{"compound": "orthorhombic Ca3Al2Ge2", "space_group": "Immm, orthorhombic", "system": "r2SCAN structure, axes a < b < c", "method": "HSE06 + Boltzmann transport with a constant mean free path", "remark": "not checked against measurements", "transverse Lorentz-force magnetoresistance Δρ/ρ (mean over three axes, B × MFP = 100 T nm) [%]": 0.60, "transverse Lorentz-force magnetoresistance Δρ/ρ (mean over three axes, B × MFP = 1000 T nm) [%]": 28, "three-axis-averaged longitudinal orbital magnetoresistance at Bλ = 100 T·nm [%]": 0.36, "three-axis-averaged longitudinal orbital magnetoresistance at Bλ = 1000 T·nm [%]": 12}
{"compound": "4H-SiC", "system": "B atom occupying a C lattice site next to a B atom occupying a C lattice site, 4H polytype, charge +1, spin 1/2, on the quasi-cubic site of C and the quasi-cubic site of C, about C1 symmetry, nucleus: Si with 2 C at 1.83 to 1.84 Å and 2 B at 1.97 to 1.98 Å, 1.98 Å from the atom with the most spin", "method": "r2SCAN on HSE06 geometries", "remark": "probably depends on the cell's size", "Voronoi spin population of the atom [electrons]": 0.001}
{"compound": "reaction Rh(cod)* → Rh(cyclo[CH2CH2CHCHCH2CHCHCH])* + H* on Rh(111)", "system": "cod: 1,5-cyclooctadiene", "method": "harmonic transition-state theory on optB88-vdW//rev-vdW-DF2", "remark": "the same calculation in rev-vdW-DF2 missed its lab check on barriers", "log10 k_fwd (s⁻¹) at 200 °C": 2.4, "log10 k_fwd (s⁻¹) at 300 °C": 4.2, "log10 k_fwd (s⁻¹) at 400 °C": 5.4, "log10 of the reverse rate constant in s⁻¹ at 300 °C, per site at unit coverages": 4.8}
{"compound": "YReB4", "space_group": "Pbam", "system": "r2SCAN structure, axes c < a < b", "method": "hybrid DFT (HSE06)", "ρλ along the a axis at constant λ [×10⁻¹⁶ Ω m²]": 26.4, "ρ₀λ product along b (constant mean free path approximation) [×10⁻¹⁶ Ω m²]": 58.9, "c-axis ρ₀λ figure of merit in the constant-mean-free-path approximation [×10⁻¹⁶ Ω m²]": 37.1, "resistivity scaling figure of merit ρλ (constant-λ approximation, from orientation-averaged σ) [×10⁻¹⁶ Ω m²]": 36.7}